First-principles data

Li$_2$PbGeS$_4$ (space group #12) by PET-OMat-S (machine-learned potential) → ΔE$_f$ -0.65 eV atom⁻¹
Ga$_4$Al$_3$As$_7$ (space group #160) by GFN1-xTB (tight binding) (remark: without LO-TO splitting) → top zone-centre optical mode 357 cm-1
LuScSi$_2$O$_7$ (space group #12), C2 order with 67% unlike pairs by SevenNet-0 (machine-learned potential) (remark: doubtful: a label or description may not fit the structure that was computed) → energy relative to the C2 ordering with 100% unlike pairs 0.671 meV atom⁻¹
Ce3ZrO8 (space group C2/m), at 20 GPa by DFT-PBE → computed band-gap energy 2.31 eV
Ni$_3$Cu$_3$Sn$_2$ (space group #160) by DFT-PBEsol → mass per unit volume 9.595 g/cm^3, mean nearest-neighbour distance 2.557 Å, lattice parameter along the a axis 4.192 Å, length of lattice vector c 20.60 Å, average of the 14 shortest interatomic distances from the Ni site 2.739 Å
ZnCdSn$_2$O$_6$ (space group #146), +3.6% uniaxial strain along [0001] by DFT (LDA) → energy difference ΔE with respect to the unstrained lattice 6.501 meV atom⁻¹, stress along the uniaxial loading direction (positive for tension) 5.204 GPa
InGaNSb (space group Pmm2) by DFT-PBE (remark: doubtful: it includes the strain energy of another functional's geometry) → ΔE$_f$ 0.16 eV atom⁻¹
BaSrZr$_2$O$_6$ (space group #225) by DFT-PBEsol → Poisson's ratio (Hill) 0.253, longitudinal sound speed in the polycrystalline material 7.114 km/s, transverse wave speed c$_T$ in a polycrystalline solid 4.093 km/s, Debye temperature (elastic) 555.8 K